Compound	Space group	Theory	Result
cubic Co7Pd24As	#221	r2SCAN	net magnetic moment 0.69 μB/atom
Mg8Hg3BeSe12	P1	HSEsol	calculated band gap 2.44 eV